Simulation summary

We ran PBEsol on a (11-20)-oriented ordered InP0.25As0.25Sb0.5 surface [P3m1] (d_slab = 11.0 Å) and found that its calculated minimum direct band gap is 0.716 eV.